According to HSE06, Zn replacing In in ordered In0.5Al0.5P (P-4m2) has a minimum Zn–P interatomic distance in charge state 0 of 2.38 Å, a Zn displacement from the ideal lattice site, charge state 0 of 0.07 Å, a minimum Zn–P interatomic distance in charge state -1 of 2.41 Å and a Zn displacement from the ideal lattice site, charge state -1 of 0.01 Å.